Calculated properties

formula	space group	system	functional	remark	result
Ir(211) surface reaction Cp → cyclo[CCHCHCHCH] + H (all species adsorbed)	-	-	optB88-vdW//rev-vdW-DF2	not checked against measurements	ΔE_r (each adsorbed species calculated separately) 0.25 eV
zinc blende AlN co-doped with 12.5% Ca and 12.5% Ti on the cation sites	-	stress-free, one quasi-random Al36Ca6Ti6N48 cell	HSE06 on r2SCAN+rVV10 geometries	this method missed its lab check	calculated band gap (counting any defect levels) 2.68 eV
MgOs3B4 (magnesium osmium boride)	Cmcm	r2SCAN structure, axes a < c < b	DFT-r2SCAN	-	Sharvin conductance per unit area through the (001) plane 0.575 ×10¹⁵ S/m²; Sharvin conductance per unit area through the (100) plane 0.444 ×10¹⁵ S/m²; Sharvin conductance per unit area through the (010) plane 0.198 ×10¹⁵ S/m²; Sharvin conductance per unit area through the (110) plane 0.431 ×10¹⁵ S/m²; Sharvin conductance per unit area through the (101) plane 0.458 ×10¹⁵ S/m²; Sharvin conductance per unit area through the (011) plane 0.480 ×10¹⁵ S/m²
non-crystalline InGaZnO4 with 6.9 surface OH groups per square nanometer	-	reaction [C4H9S]* + HfCl4 → Cl* + [C4H9S]HfCl3 at a full inhibitor layer of butanethiol (bound by BuSH + OH* → C4H9S* + H2O; 5.2 per nm²), 1.16 nm² cell, gas at 10 Pa	transition-state theory on r2SCAN+rVV10	not checked against measurements; in the adsorbed product the ligand only bridges to the surface; one patch of a glass that a learned potential made; the separated products may be too high; the slab has a lower form; with estimated vibrations	activation energy from the local Arrhenius slope for gaseous product desorption at 250 °C 1.33 eV; log10(A_des / s⁻¹) for the gaseous product at 250 °C 21.5; log10 of the rate coefficient for desorption of the gaseous product in s⁻¹ at 250 °C 8.7
monoclinic HfO2	P21/c	interstitial O, net spin 0 μB at charge 0 and 1 μB at charge -1	DFT-r2SCAN	a lower electronic state was found; one charge is never the lowest (negative U); such values missed their lab check	lattice relaxation energy in charge state 0, starting from the relaxed structure of charge state -1 2.20 eV
the reaction H2* + Cl* → HCl* + H* on Al-terminated RuAl(100)	-	-	rev-vdW-DF2	not checked against measurements	ΔE_r (each adsorbed species calculated separately) 1.49 eV
SiN(CH3)2* on Mo(110)	-	-	rev-vdW-DF2	this method missed its lab check	ΔE_f [CH4(g)/NH3(g)/SiH4(g)/H2(g) reference] -0.27 eV
gaseous MoCp2(OH)2⁻	-	quartet, rearranged, anion of: bis(cyclopentadienyl)dihydroxomolybdenum	ωB97X-D3(BJ)	a ground state's spin is unsure	zero-point energy 5.232 eV
bond-breaking step that turns adsorbed AlH2F into adsorbed AlHF plus hydrogen adatom on Al/Co-terminated CoAl(110)	-	-	harmonic transition-state theory on rev-vdW-DF2	this method missed its lab check on barriers	200 °C forward rate constant, log10(k/s⁻¹) 13.0; 300 °C forward rate constant, log10(k/s⁻¹) 13.1; 400 °C forward rate constant, log10(k/s⁻¹) 13.1; log10(k_rev/s⁻¹) at 300 °C, per site at unit coverages 11.5; log10 of the reactive sticking coefficient at 300 °C 0.0
the gas-phase ligand exchange VOCl3 + AlH3 → VH(O)Cl2 + AlH2Cl	-	-	ωB97X-D3(BJ)	-	internuclear separation of the reacting V–Cl bond in the first reactant 2.12 angstrom; MBO(V–Cl) for the reacting bond in the first reactant 1.12; Hirshfeld partial charge on the V atom of the first reactant 0.45 e; length of the reacting Al–H bond in the second reactant 1.59 angstrom; Mayer bond index for the Al-H bond that reacts in the second reactant 0.95; Hirshfeld atomic charge q(Al) in the second reactant 0.49 e
the gas-phase dissociative electron attachment e⁻ + HfCl2(NH2)2 → HfCl2(NH2)⁻ + NH2	-	-	PBE0-D3(BJ)//ωB97X-D3(BJ)	not checked against measurements	thermodynamic threshold energy at 0 K 3.67 eV
In-Ga-Zn oxide (amorphous, 3:1:2 metal atomic ratio)	-	O atom (neighbours Zn at 1.97 Å (which has 4 O), Zn at 2.02 Å (4 O), In at 2.08 Å (5 O), Zn at 2.10 Å (5 O); 2.47 Å from the defect) at an O vacancy (charge +2; the missing O was bonded to 2 In and 2 Zn; nearest metals Zn at 2.1 Å, In at 2.4 Å, In at 2.5 Å, Zn at 2.5 Å and In at 3.2 Å)	r2SCAN ΔSCF	not checked against measurements; a learned potential made the glass; without the cell's charged background, about 0.2 eV higher per unit of positive charge	XPS chemical shift ΔE_b of the O 1s level relative to its mean in the defect-free film 0.44 eV
gaseous GeN	-	name: germanium mononitride	ωB97M-V//ωB97X-D3(BJ)	-	energy change on structural relaxation of the cation after vertical ionization -0.34 eV; energy of the optimised anion relative to the vertically formed anion -0.09 eV
gas-phase reaction Ru(acac)3 → Ru(acac)2 + acac	-	acac: acetylacetonate	a collision-limit estimate on ωB97M-V//PBE0-D3(BJ) with Lindemann falloff	not checked against measurements	log10 of an upper bound on the rate constant in s⁻¹ at 300 °C, in 100 Pa of N2 -6.9
Σ3 (110) twist grain boundary in rock-salt HfN	-	-	DFT-PBEsol	not checked against measurements	ideal work of separation 3.38 J m-2
F adatom defect in free-standing monolayer InSe	-	-	dielectric-dependent range-separated hybrid r2SCAN	-	highest accessible stable charge state q 1 e; most negative stable charge state -1 e